Calculated properties

underdense amorphous InGaZnO4 of density 5.24 g/cm³, In atom (with a share of the trapped electrons; neighbours O at 2.07, 2.22 and 2.26 Å; nearest metal In at 2.81 Å; 4.02 Å from the defect) at an O vacancy holding one H (charge -1; as H on metal; the missing O was bonded to 2 Ga and 1 Zn; nearest metals Ga at 1.8 Å, Zn at 2.0 Å, Ga at 2.8 Å, Zn at 3.1 Å and Zn at 3.6 Å)
functional: HSE06 on r2SCAN geometries
remark: such values missed their lab check, which had only other elements; a learned potential made the glass; it may ionize in a larger cell; metals trap two of the electrons, and in HSE06 such forms are almost never as stable as charge +1
indium-115 quadrupolar coupling C_Q: -364 MHz
EFG asymmetry parameter η: 0.29